Simulation summary

Formula, Case, Method, Remark, Surface deformation energy [eV], "Distortion energy of the adsorbate, E_dist,ads [eV]", "Adsorbate-slab interaction energy, excluding deformation energies [eV]", "E_ads,nl (nonlocal dispersion part of the adsorption energy) [eV]"
Si(OEt)4 adsorbed on amorphous Si3N4 with 4.3 NH2 and 4.3 NH per nm², associative (non-dissociative) adsorption at 0.86 nm⁻², r2SCAN+rVV10, "one small patch, and a learned potential made the glass; the surface is metastable, as it has a lower form", 0.07, 0.09, -1.09, -0.65